Relaxed structures from a DFT study of these cases:
- Ti on Si's site with added H near the interface of nitrided SiO2 on the polar faces of 4H-SiC
- Ti on Si's site near the interface of nitrided SiO2 on the polar faces of 4H-SiC

They can include metastable forms and reference structures, such as a clean host or a free molecule. Learned potentials proposed many of the starting structures, and made any amorphous part.

A periodic cell (C83H4N13O62Si121Ti, charge -2, net moment 1 μB), relaxed in r2SCAN:
284
Lattice="11.0972 0 0 -0.4268 11.089 0 -0.4669 -0.38 26.8402" pbc="T T T"
C 7.98 0.705 0.539
C 2.011 2.065 0.72
C 3.279 7.296 0.701
C 0.201 7.955 0.691
C 10.117 2.951 0.797
C 6.332 6.528 0.76
N 4.992 1.39 0.911
C 1.207 5.062 0.861
N 8.363 8.798 0.887
N 5.392 9.571 0.858
N 2.44 10.256 0.939
N 10.534 10.976 0.897
N 7.077 3.616 0.959
N 4.18 4.293 0.97
N 9.242 5.833 0.995
Si 9.716 1.15 1.311
Si 5.017 7.864 1.286
Si 1.986 8.557 1.339
Si 10.037 9.295 1.301
Si 7.086 10.023 1.257
Si 1.565 0.328 1.372
Si 6.675 1.902 1.353
Si 3.746 2.594 1.365
Si 0.749 3.34 1.429
Si 8.764 4.139 1.433
Si 5.832 4.787 1.434
Si 2.933 5.525 1.431
Si 8.042 7.088 1.407
Si 4.136 10.769 1.37
Si -0.167 6.254 1.469
C 9.674 1.14 3.213
C 6.7 1.867 3.237
C 4.984 7.783 3.201
C 1.984 8.506 3.233
C 10.118 9.245 3.209
C 7.121 10.038 3.183
C 1.569 0.387 3.251
C 3.703 2.598 3.256
C 0.735 3.341 3.293
C 8.819 4.098 3.294
C 5.846 4.84 3.295
C 2.872 5.573 3.293
C -0.13 6.297 3.314
C 7.967 7.065 3.275
C 4.134 10.743 3.252
Si 8.832 10.491 3.845
Si 6.27 0.152 3.866
Si 3.277 0.875 3.891
Si 0.293 1.605 3.887
Si 8.395 2.365 3.874
Si 5.422 3.101 3.891
Si 2.447 3.838 3.91
Si 10.532 4.574 3.911
Si 7.548 5.338 3.915
Si 4.575 6.071 3.904
Si 1.58 6.794 3.899
Si 9.678 7.545 3.899
Si 6.696 8.307 3.861
Si 3.701 9.018 3.863
Si 0.714 9.75 3.876
C 8.833 10.488 5.749
C 6.278 0.147 5.772
C 3.286 0.879 5.79
C 0.299 1.614 5.781
C 8.406 2.363 5.769
C 5.434 3.105 5.774
C 2.445 3.842 5.79
C 10.539 4.581 5.788
C 7.551 5.334 5.798
C 4.575 6.073 5.794
C 1.583 6.793 5.791
C 9.682 7.541 5.782
C 6.691 8.292 5.771
C 3.709 9.011 5.771
C 0.725 9.745 5.778
Si 1.578 0.378 6.423
Si 9.679 1.124 6.381
Si 6.704 1.87 6.407
Si 3.734 2.611 6.395
Si 0.724 3.351 6.392
Si 8.826 4.093 6.399
Si 5.848 4.833 6.419
Si 2.871 5.568 6.416
Si -0.134 6.312 6.404
Si 7.974 7.058 6.415
Si 4.99 7.794 6.422
Si 2.003 8.514 6.415
Si 10.11 9.26 6.4
Si 7.127 10.008 6.406
Si 4.146 10.739 6.405
C 9.666 1.126 8.249
C 1.578 0.377 8.332
C 6.695 1.875 8.301
C 3.749 2.618 8.256
C 0.715 3.365 8.257
C 8.819 4.1 8.276
C 5.843 4.832 8.311
C 2.873 5.565 8.3
C -0.142 6.322 8.284
C 7.973 7.052 8.31
C 4.987 7.788 8.32
C 2 8.504 8.302
C 10.107 9.254 8.281
C 7.126 10.003 8.306
C 4.151 10.736 8.293
Si 10.917 -0.111 8.917
Si 7.972 0.644 8.935
Si 4.986 1.374 8.938
Si 2.041 2.151 8.853
Si 10.089 2.847 8.859
Si 7.124 3.601 8.934
Si 1.152 5.11 8.893
Si 9.261 5.815 8.93
Si 6.267 6.555 8.949
Si 0.287 8.038 8.949
Si 8.409 8.776 8.948
Si 4.143 4.329 8.957
Si 3.281 7.283 8.967
Si 5.42 9.508 8.96
Si 2.462 10.209 8.952
C 2.096 2.318 10.639
C 10.755 -0.147 10.747
C 10.085 2.846 10.714
C 7.938 0.657 10.833
C 4.97 1.374 10.845
C 7.133 3.606 10.834
C 1.145 5.154 10.76
C 9.264 5.81 10.837
C 6.273 6.552 10.849
C 8.402 8.756 10.849
C 2.556 10.105 10.796
C 4.172 4.341 10.875
C 3.28 7.251 10.879
C 0.275 8.042 10.865
C 5.438 9.493 10.868
Si 0.736 3.38 11.147
Ti 1.55 0.439 11.242
Si 9.671 1.141 11.422
Si 6.671 1.883 11.444
Si 8.864 4.069 11.431
Si 7.979 7.047 11.444
Si 3.685 2.615 11.477
Si 5.868 4.836 11.48
Si 2.847 5.536 11.489
Si -0.129 6.309 11.485
Si 4.982 7.762 11.496
Si 1.994 8.502 11.498
Si 10.102 9.296 11.483
Si 7.131 10.006 11.459
Si 4.135 10.722 11.486
H 2.089 0.018 12.859
C 0.747 3.316 12.88
C 9.729 1.166 13.33
C 6.685 1.889 13.328
C 7.998 7.056 13.32
C 3.685 2.61 13.424
C 8.904 4.053 13.359
C 5.906 4.837 13.403
C 2.826 5.503 13.437
C 4.968 7.729 13.431
C 1.964 8.489 13.414
C 10.121 9.311 13.423
C 7.123 10.014 13.36
C 4.136 10.72 13.414
C -0.13 6.255 13.451
C 1.616 0.394 13.841
Si 0.36 1.83 13.908
Si 8.42 2.359 13.924
Si 2.212 3.741 13.911
Si -0.37 4.381 13.898
Si 7.662 5.327 13.929
Si 6.272 0.162 13.968
Si 5.431 3.137 14.004
Si 9.675 7.578 13.973
Si 6.701 8.268 13.98
Si 3.683 8.982 13.965
Si 8.822 10.555 13.952
Si 4.552 5.968 14.056
Si 1.566 6.72 14.091
Si 3.381 0.91 14.155
Si 0.704 9.702 14.188
C 0.726 3.329 15.203
H 6.717 8.262 15.465
O 8.433 2.201 15.574
O 7.937 5.43 15.558
O 3.485 8.908 15.599
O 8.608 10.738 15.604
N 6.365 0.419 15.725
O 4.558 5.69 15.71
N 9.513 7.736 15.702
O 3.733 1.004 15.765
N 5.444 3.129 15.778
N 1.626 6.741 15.893
N 0.737 9.353 15.925
Si 7.989 0.762 16.202
H 0.702 3.31 16.293
Si 2.145 8.369 16.336
Si 5.169 1.501 16.353
Si 8.984 6.281 16.445
Si 5.021 4.508 16.737
O 10.342 5.395 16.747
Si -0.628 8.709 16.763
Si 0.605 6.199 17.204
O 7.984 0.881 17.788
O 3.915 3.928 17.828
O 6.108 5.18 17.753
O 8.234 6.744 17.776
O 0.015 7.613 17.792
O 2.624 8.317 17.864
O 9.735 9.625 17.887
O 5.041 1.574 17.979
Si 6.878 6.353 18.541
O 1.16 5.603 18.64
O 5.975 7.692 18.693
O 0.308 0.61 18.806
Si 4.032 2.599 18.762
O 2.571 1.929 18.931
Si 10.017 10.454 19.236
Si 7.647 0.404 19.282
O 6.059 10.35 19.328
Si 2.492 8.806 19.378
O 2.085 10.37 19.355
Si 1.754 0.7 19.54
Si 5.561 8.849 19.748
O 9.03 -0.203 19.825
O 7.424 5.823 19.962
Si 0.682 6.351 20.039
O 3.973 8.778 20.021
O 7.404 1.749 20.144
O 10.137 6.215 20.138
O 1.454 7.802 20.13
O 4.596 2.856 20.247
O -0.368 9.798 20.577
Si 8.797 5.529 20.771
O 8.917 3.9 20.878
O 1.446 0.85 21.14
O 6.264 8.454 21.142
Si 7.908 2.716 21.354
O 1.176 5.622 21.407
Si 5.113 2.634 21.758
Si 0.223 10.682 21.828
O 6.539 3.394 21.917
O 5.426 1.085 22.145
O 8.564 6.148 22.234
O 7.615 10.425 22.171
O 8.643 1.841 22.503
Si 6.616 9.211 22.51
O 10.538 0.08 22.758
O 3.974 3.127 22.774
O 1.27 9.918 22.798
Si 8.98 0.339 23.014
Si 1.273 5.782 23.011
O 5.305 9.819 23.223
O 2.316 6.936 23.44
Si 5.283 0.247 23.528
Si 7.718 6.61 23.511
O 7.327 8.166 23.469
O 1.821 4.381 23.571
O 6.385 5.705 23.664
O -0.123 6.129 23.731
O 3.723 0.237 23.866
Si 3.172 3.667 24.063
Si 2.039 10.372 24.163
O 8.636 0.012 24.574
O 4.573 7.321 24.644
O 6.158 0.866 24.756
O 4.193 4.686 24.788
Si 5.285 5.873 24.831
O 8.623 6.533 24.821
Si 2.979 7.53 24.787
O 2.579 9.07 24.92
O 1.499 0.142 25.114
O 2.636 2.53 25.073
Si 10.116 6.05 25.11
O -0.064 2.156 25.196
O 8.27 2.368 25.334
O 9.975 4.464 25.443
Si 7.61 0.864 25.528
Si 1.407 1.656 25.698
Si 9.73 2.91 25.83
O 2.526 6.711 26.112
O -0.292 7.153 26.111
O 6.117 5.901 26.2
H 0.789 4.687 26.611

A periodic cell (C83H4N13O62Si121Ti, charge -2, net moment 1 μB), relaxed in r2SCAN:
284
Lattice="11.0972 0 0 -0.4268 11.089 0 -0.4669 -0.38 26.8402" pbc="T T T"
C 7.983 0.694 0.537
C 2.022 2.052 0.71
C 3.284 7.281 0.693
C 0.206 7.941 0.683
C 10.125 2.934 0.791
C 6.336 6.511 0.753
N 5.001 1.371 0.911
C 1.213 5.05 0.855
N 8.37 8.779 0.878
N 5.401 9.557 0.857
N 2.446 10.242 0.932
N 10.541 10.962 0.888
N 7.089 3.601 0.958
N 4.189 4.278 0.963
N 9.247 5.818 0.992
Si 9.727 1.129 1.309
Si 5.024 7.847 1.286
Si 1.992 8.543 1.334
Si 10.042 9.281 1.296
Si 7.098 10 1.256
Si 1.573 0.316 1.364
Si 6.677 1.894 1.35
Si 3.755 2.581 1.363
Si 0.759 3.326 1.425
Si 8.771 4.129 1.43
Si 5.838 4.77 1.434
Si 2.941 5.508 1.427
Si 8.046 7.07 1.403
Si 4.137 10.751 1.364
Si -0.16 6.242 1.464
C 1.575 0.371 3.242
C 9.68 1.126 3.205
C 6.706 1.849 3.232
C 4.99 7.766 3.195
C 1.99 8.489 3.223
C 10.123 9.23 3.201
C 7.126 10.022 3.177
C 4.141 10.726 3.243
C 3.71 2.584 3.251
C 0.743 3.326 3.285
C 8.826 4.082 3.288
C 5.852 4.822 3.293
C 2.88 5.556 3.287
C -0.122 6.28 3.306
C 7.974 7.049 3.269
Si 8.835 10.479 3.845
Si 6.275 0.134 3.876
Si 3.285 0.861 3.891
Si 0.298 1.595 3.884
Si 8.403 2.347 3.885
Si 5.426 3.083 3.897
Si 2.452 3.822 3.913
Si 10.542 4.555 3.918
Si 7.553 5.321 3.92
Si 4.58 6.055 3.907
Si 1.588 6.778 3.906
Si 9.686 7.528 3.9
Si 6.698 8.291 3.862
Si 3.708 9 3.867
Si 0.72 9.732 3.873
C 8.836 10.472 5.742
C 6.279 0.132 5.771
C 3.291 0.865 5.776
C 0.3 1.599 5.766
C 8.409 2.346 5.769
C 5.436 3.087 5.776
C 2.448 3.826 5.787
C 10.544 4.562 5.787
C 7.554 5.318 5.794
C 4.578 6.057 5.79
C 1.585 6.779 5.788
C 9.685 7.523 5.775
C 6.694 8.277 5.766
C 3.711 8.997 5.767
C 0.727 9.728 5.762
Si 1.582 0.363 6.407
Si 9.687 1.107 6.39
Si 6.708 1.853 6.419
Si 3.732 2.592 6.406
Si 0.731 3.329 6.404
Si 8.83 4.077 6.405
Si 5.85 4.816 6.424
Si 2.873 5.553 6.421
Si -0.131 6.294 6.41
Si 7.977 7.042 6.418
Si 4.992 7.779 6.424
Si 2.005 8.503 6.422
Si 10.115 9.242 6.399
Si 7.13 9.995 6.412
Si 4.144 10.725 6.414
C 1.585 0.358 8.28
C 9.684 1.105 8.251
C 6.707 1.857 8.303
C 3.743 2.598 8.267
C 0.729 3.338 8.265
C 8.823 4.084 8.27
C 5.846 4.816 8.308
C 2.876 5.552 8.294
C -0.137 6.3 8.28
C 7.977 7.036 8.305
C 4.99 7.775 8.312
C 2.002 8.497 8.303
C 10.113 9.233 8.268
C 7.131 9.991 8.3
C 4.147 10.724 8.295
Si 4.994 1.36 8.943
Si 2.038 2.096 8.881
Si 10.095 2.833 8.868
Si 7.13 3.586 8.941
Si 1.158 5.087 8.901
Si 9.265 5.797 8.936
Si 6.269 6.541 8.949
Si 0.29 8.016 8.948
Si 8.413 8.764 8.943
Si -0.568 10.957 8.91
Si 7.993 0.629 8.956
Si 4.142 4.314 8.957
Si 3.283 7.273 8.967
Si 5.422 9.497 8.959
Si 2.442 10.217 8.966
C 2.089 2.213 10.681
C 10.081 2.856 10.707
C 10.413 10.881 10.726
C 7.992 0.648 10.842
C 4.989 1.362 10.839
C 7.135 3.596 10.834
C 1.155 5.125 10.757
C 9.265 5.799 10.837
C 6.272 6.539 10.842
C 8.397 8.747 10.837
C 2.513 10.128 10.807
C 4.163 4.33 10.866
C 3.284 7.243 10.87
C 0.28 8.007 10.856
C 5.437 9.485 10.858
Si 0.737 3.337 11.171
Si 6.701 1.862 11.446
Si 8.866 4.058 11.442
Si 7.98 7.038 11.442
Si 9.807 1.138 11.466
Si 3.701 2.603 11.465
Si 5.865 4.822 11.481
Si 2.843 5.53 11.493
Si -0.122 6.282 11.489
Si 4.984 7.754 11.493
Si 1.995 8.495 11.485
Si 10.102 9.254 11.461
Si 7.136 10.012 11.457
Si 4.127 10.713 11.467
Ti 1.517 0.425 11.585
H 0.286 1.488 12.044
C 0.739 3.395 12.905
C 6.67 1.891 13.324
C 7.994 7.06 13.314
C 9.676 1.177 13.376
C 3.673 2.61 13.403
C 8.895 4.058 13.371
C 5.897 4.836 13.398
C 2.828 5.515 13.437
C -0.139 6.274 13.449
C 4.967 7.73 13.421
C 1.96 8.496 13.393
C 10.116 9.322 13.4
C 7.112 10.013 13.354
C 4.126 10.718 13.385
C 1.583 0.43 13.79
Si 0.355 1.847 13.888
Si 8.393 2.365 13.943
Si 2.202 3.758 13.929
Si -0.374 4.407 13.928
Si 7.654 5.332 13.928
Si 3.676 8.988 13.943
Si 6.253 0.163 13.955
Si 5.409 3.13 13.989
Si 9.677 7.596 13.961
Si 6.695 8.271 13.972
Si 8.807 10.565 13.956
Si 3.316 0.887 14.099
Si 4.549 5.974 14.051
Si 1.56 6.736 14.08
Si 0.718 9.769 14.137
C 0.725 3.367 15.226
H 6.707 8.258 15.456
O 8.388 2.209 15.597
O 7.92 5.452 15.557
O 3.486 8.912 15.577
O 8.578 10.726 15.611
N 6.337 0.409 15.713
O 3.703 0.988 15.716
O 4.558 5.694 15.706
N 9.503 7.76 15.69
N 5.41 3.121 15.765
N 1.622 6.76 15.881
N 0.734 9.375 15.886
Si 7.957 0.755 16.198
Si 5.124 1.485 16.321
H 0.711 3.358 16.317
Si 2.134 8.396 16.31
Si 8.968 6.311 16.437
Si 5.012 4.502 16.725
O 10.321 5.423 16.747
Si -0.623 8.735 16.734
Si 0.596 6.219 17.181
O 6.106 5.169 17.743
O 7.952 0.862 17.788
O 3.911 3.933 17.831
O 8.214 6.771 17.769
O 0.017 7.638 17.77
O 2.612 8.359 17.843
O 9.745 9.646 17.871
O 4.994 1.553 17.952
Si 6.867 6.347 18.529
O 1.154 5.619 18.619
Si 4.02 2.596 18.748
O 5.949 7.675 18.704
O 0.29 0.63 18.826
O 2.551 1.953 18.955
Si 10.009 10.458 19.228
Si 7.634 0.387 19.28
O 6.043 10.338 19.345
Si 2.476 8.822 19.362
O 2.073 10.388 19.367
Si 1.738 0.716 19.551
O 9.016 -0.222 19.823
Si 5.539 8.836 19.751
O 7.423 5.811 19.949
Si 0.677 6.36 20.016
O 3.951 8.778 20.02
O 7.401 1.734 20.148
O 10.134 6.213 20.128
O 1.441 7.813 20.115
O 4.611 2.838 20.232
O -0.377 9.796 20.572
Si 8.795 5.521 20.753
O 8.918 3.892 20.876
O 1.433 0.852 21.157
O 6.236 8.438 21.151
Si 7.911 2.705 21.347
O 1.178 5.63 21.388
Si 5.119 2.617 21.742
Si 0.216 10.672 21.823
O 6.542 3.377 21.921
O 5.425 1.069 22.143
O 8.564 6.14 22.221
O 7.602 10.414 22.171
O 8.649 1.83 22.5
Si 6.606 9.199 22.51
O 10.533 0.052 22.77
O 3.978 3.111 22.761
O 1.266 9.904 22.793
Si 8.976 0.324 23.005
Si 1.278 5.774 22.988
O 5.304 9.807 23.242
O 2.326 6.92 23.435
Si 5.279 0.237 23.526
O 1.824 4.37 23.548
Si 7.721 6.601 23.497
O 7.326 8.156 23.468
O 6.388 5.695 23.659
O -0.114 6.117 23.723
O 3.719 0.225 23.868
Si 3.174 3.656 24.041
Si 2.036 10.357 24.154
O 8.629 0.005 24.571
O 4.578 7.311 24.655
O 6.148 0.865 24.759
O 4.191 4.676 24.776
Si 5.287 5.859 24.823
O 8.627 6.519 24.811
Si 2.982 7.517 24.78
O 2.574 9.055 24.918
O 1.5 0.127 25.114
O 2.638 2.525 25.062
Si 10.121 6.04 25.095
O -0.06 2.147 25.197
O 8.268 2.36 25.336
O 9.981 4.455 25.443
Si 7.603 0.857 25.517
Si 1.415 1.645 25.685
Si 9.731 2.9 25.822
O 2.531 6.696 26.108
O -0.289 7.139 26.105
O 6.119 5.875 26.196
H 0.794 4.674 26.605

A periodic cell (C83H4N13O62Si121Ti, charge -2, net moment 1 μB), relaxed in r2SCAN:
284
Lattice="11.0972 0 0 -0.4268 11.089 0 -0.4669 -0.38 26.8402" pbc="T T T"
C 7.977 0.702 0.541
C 2.015 2.06 0.715
C 3.277 7.289 0.697
C 0.199 7.95 0.688
C 10.118 2.941 0.795
C 6.329 6.519 0.758
N 4.994 1.379 0.916
C 1.205 5.059 0.86
N 8.364 8.787 0.883
N 5.395 9.565 0.862
N 2.439 10.25 0.937
N 10.534 10.971 0.892
N 7.082 3.61 0.962
N 4.182 4.286 0.966
N 9.24 5.827 0.997
Si 9.72 1.135 1.314
Si 5.017 7.855 1.292
Si 1.985 8.552 1.338
Si 10.035 9.29 1.302
Si 7.092 10.007 1.262
Si 1.566 0.324 1.368
Si 6.67 1.903 1.353
Si 3.748 2.589 1.367
Si 0.752 3.334 1.43
Si 8.764 4.138 1.433
Si 5.83 4.779 1.439
Si 2.934 5.516 1.431
Si 8.038 7.078 1.409
Si 4.13 10.759 1.368
Si -0.169 6.251 1.469
C 1.568 0.379 3.246
C 9.672 1.134 3.209
C 6.7 1.857 3.236
C 4.983 7.774 3.2
C 1.983 8.497 3.227
C 10.115 9.24 3.207
C 7.118 10.03 3.183
C 4.133 10.734 3.247
C 3.702 2.592 3.254
C 0.734 3.335 3.288
C 8.818 4.091 3.292
C 5.844 4.831 3.297
C 2.872 5.565 3.291
C -0.13 6.29 3.311
C 7.968 7.058 3.276
Si 6.267 0.142 3.882
Si 3.277 0.869 3.896
Si 0.29 1.604 3.888
Si 8.396 2.356 3.889
Si 5.418 3.092 3.9
Si 2.444 3.83 3.916
Si 10.533 4.565 3.921
Si 7.545 5.33 3.926
Si 4.572 6.064 3.913
Si 1.58 6.786 3.912
Si 9.678 7.539 3.909
Si 6.689 8.299 3.869
Si 3.7 9.008 3.872
Si 0.712 9.739 3.879
Si 8.827 10.488 3.852
C 8.826 10.481 5.75
C 6.268 0.139 5.776
C 3.282 0.873 5.78
C 0.291 1.607 5.769
C 8.402 2.355 5.773
C 5.427 3.096 5.777
C 2.438 3.834 5.789
C 10.533 4.574 5.788
C 7.545 5.327 5.8
C 4.569 6.065 5.795
C 1.577 6.787 5.793
C 9.676 7.536 5.785
C 6.684 8.285 5.771
C 3.701 9.004 5.771
C 0.717 9.735 5.766
Si 1.573 0.369 6.41
Si 9.679 1.114 6.397
Si 6.699 1.862 6.419
Si 3.725 2.601 6.409
Si 0.719 3.341 6.4
Si 8.821 4.086 6.41
Si 5.84 4.824 6.432
Si 2.865 5.56 6.428
Si -0.14 6.305 6.415
Si 7.968 7.052 6.426
Si 4.983 7.787 6.432
Si 1.996 8.509 6.426
Si 10.108 9.256 6.414
Si 7.12 10.002 6.418
Si 4.133 10.731 6.423
C 1.575 0.367 8.28
C 9.675 1.113 8.26
C 6.698 1.866 8.297
C 3.737 2.605 8.264
C 0.713 3.351 8.257
C 8.815 4.094 8.276
C 5.835 4.824 8.313
C 2.867 5.557 8.301
C -0.146 6.312 8.285
C 7.969 7.049 8.311
C 4.981 7.781 8.317
C 1.993 8.503 8.306
C 10.109 9.256 8.289
C 7.119 9.998 8.306
C 4.134 10.729 8.304
Si -0.139 -0.107 8.947
Si 7.977 0.636 8.946
Si 4.988 1.368 8.947
Si 2.025 2.108 8.86
Si 10.085 2.84 8.868
Si 7.119 3.594 8.942
Si 1.148 5.096 8.9
Si 9.256 5.809 8.937
Si 4.133 4.315 8.974
Si 6.26 6.549 8.957
Si 3.274 7.278 8.973
Si 0.283 8.029 8.955
Si 8.408 8.777 8.954
Si 5.409 9.504 8.975
Si 2.426 10.222 8.973
C 2.05 2.248 10.645
C 10.073 2.848 10.715
C 10.863 -0.118 10.78
C 7.96 0.649 10.838
C 5.003 1.374 10.826
C 7.129 3.603 10.834
C 1.141 5.136 10.762
C 9.259 5.807 10.835
C 6.267 6.545 10.848
C 8.405 8.768 10.845
C 2.487 10.119 10.814
C 4.149 4.312 10.877
C 3.276 7.245 10.877
C 0.267 8.028 10.861
C 5.417 9.493 10.87
Si 0.722 3.362 11.154
Si 9.702 1.134 11.431
Si 6.682 1.875 11.448
Si 8.855 4.067 11.436
Si 7.978 7.051 11.444
Si 3.667 2.539 11.513
Si 5.849 4.821 11.483
Si 2.846 5.523 11.493
Si -0.135 6.299 11.486
Si 4.977 7.762 11.499
Si 1.983 8.492 11.492
Si 10.115 9.308 11.476
Si 7.116 10.004 11.463
Si 4.087 10.75 11.501
Ti 1.633 0.499 11.63
H 3.216 0.907 12.184
C 0.748 3.287 12.889
C 9.722 1.172 13.339
C 6.679 1.886 13.329
C 7.999 7.058 13.315
C 8.898 4.052 13.358
C 5.909 4.837 13.402
C 2.817 5.511 13.433
C -0.135 6.253 13.441
C 4.968 7.719 13.428
C 1.96 8.494 13.405
C 10.123 9.312 13.411
C 7.125 10.01 13.359
C 4.159 10.693 13.422
C 3.701 2.663 13.463
C 1.559 0.42 13.845
Si 8.41 2.356 13.923
Si 2.213 3.746 13.916
Si -0.372 4.377 13.89
Si 7.658 5.33 13.925
Si 8.823 10.555 13.949
Si 6.266 0.151 13.97
Si 0.356 1.82 13.983
Si 5.429 3.141 14.017
Si 9.678 7.585 13.964
Si 6.698 8.267 13.976
Si 3.685 8.979 13.96
Si 3.325 0.895 14.055
Si 4.548 5.962 14.053
Si 1.559 6.73 14.081
Si 0.715 9.761 14.162
C 0.71 3.362 15.212
H 6.714 8.255 15.46
O 8.427 2.2 15.575
O 7.927 5.438 15.554
O 3.491 8.879 15.593
O 8.604 10.737 15.602
N 6.361 0.408 15.725
O 3.722 0.988 15.698
O 4.553 5.674 15.707
N 9.51 7.742 15.694
N 5.455 3.115 15.791
N 1.615 6.735 15.884
N 0.741 9.35 15.907
Si 7.978 0.759 16.196
Si 5.131 1.476 16.322
H 0.682 3.369 16.301
Si 2.138 8.367 16.32
Si 8.973 6.293 16.439
Si 5.02 4.492 16.734
O 10.324 5.401 16.75
Si -0.62 8.715 16.745
Si 0.595 6.202 17.19
O 7.985 0.875 17.787
O 3.911 3.919 17.83
O 6.099 5.175 17.756
O 8.219 6.755 17.77
O 0.01 7.616 17.785
O 2.614 8.313 17.854
O 9.741 9.628 17.877
O 4.996 1.538 17.956
Si 6.866 6.353 18.533
O 1.151 5.603 18.63
Si 4.016 2.579 18.743
O 5.956 7.687 18.697
O 0.277 0.622 18.829
O 2.544 1.936 18.94
Si 10.001 10.446 19.232
Si 7.636 0.391 19.271
O 6.038 10.348 19.325
O 2.057 10.369 19.343
Si 2.475 8.807 19.361
Si 1.733 0.701 19.539
Si 5.539 8.848 19.741
O 9.006 -0.238 19.826
O 7.417 5.829 19.959
Si 0.675 6.352 20.023
O 3.952 8.786 20.019
O 7.401 1.732 20.145
O 10.131 6.213 20.135
O 1.443 7.803 20.126
O 4.592 2.823 20.233
O -0.384 9.789 20.579
Si 8.79 5.524 20.757
O 8.908 3.894 20.868
O 1.444 0.837 21.148
O 6.237 8.456 21.142
Si 7.903 2.708 21.343
O 1.171 5.623 21.396
Si 5.108 2.616 21.741
Si 0.213 10.671 21.823
O 6.531 3.38 21.911
O 5.42 1.07 22.148
O 8.565 6.129 22.232
O 7.601 10.422 22.179
O 8.639 1.84 22.503
Si 6.604 9.205 22.506
O 10.532 0.071 22.764
O 3.973 3.114 22.764
O 1.255 9.903 22.803
Si 8.975 0.336 23.007
Si 1.274 5.775 22.995
O 5.302 9.808 23.244
O 2.323 6.922 23.438
Si 5.275 0.237 23.529
Si 7.718 6.603 23.5
O 7.323 8.156 23.459
O 1.819 4.372 23.561
O 6.385 5.697 23.666
O -0.117 6.124 23.732
O 3.715 0.223 23.873
Si 3.172 3.659 24.047
Si 2.029 10.359 24.16
O 8.632 0.016 24.575
O 4.573 7.314 24.659
O 6.144 0.864 24.763
O 4.189 4.678 24.782
Si 5.283 5.863 24.828
O 8.622 6.531 24.816
Si 2.977 7.52 24.783
O 2.566 9.056 24.925
O 1.494 0.132 25.119
O 2.637 2.527 25.068
Si 10.114 6.048 25.101
O -0.064 2.157 25.203
O 8.261 2.368 25.341
O 9.971 4.464 25.45
Si 7.6 0.863 25.519
Si 1.41 1.65 25.689
Si 9.725 2.908 25.825
O 2.526 6.699 26.113
O -0.295 7.148 26.111
O 6.114 5.882 26.201
H 0.786 4.685 26.61
